Simulation summary

compound	symmetry	system	method	remark	result
LaZnSi	P-6m2, no. 187	-	DFT (PBEsol)	-	volume per atom 21.8 Å³/atom
HfCdZn	P4/nmm, no. 129	-	DFT (PBEsol)	-	electronic density of states near the Fermi level (within about 0.2 eV) 0.484 states/eV per atom; Hill shear modulus 41.64 GPa; Hill-averaged Young's modulus 108.7 GPa; single-crystal elastic constant C11 155.1 GPa; single-crystal elastic constant C12 56.03 GPa; single-crystal elastic constant C13 72.67 GPa
MgTiPtIr	F-43m, no. 216	-	SOGGA11	without LO-TO splitting	highest optical phonon frequency at Γ 323 cm-1
Y6BiO12	R-3	-	r2SCAN meta-GGA	-	lattice parameter along the a axis 9.911 Å; unit cell dimension c 9.341 Å; ρ 5.858 g/cm3; mean NN distance 2.176 Å
alpha-sodium aluminum dioxide	-	-	r2SCAN meta-GGA	-	volume per atom 9.4 Å³/atom
GePb2Te3	P-3m1, no. 164	-	optB88-vdW	doubtful	conduction-band effective mass 0.14 mₑ
CeCoGe3	I4mm, no. 107	uniaxial [100] strain of +1%, laterally clamped	DFT (PBEsol)	-	frequency of the lowest Γ-point optical mode (negative values denote imaginary frequencies) 106.6 cm-1
NaRh3B	P6/mmm	-	PET-OMAD-S (machine-learned potential)	without LO-TO splitting	highest optical phonon frequency at Γ 628 cm-1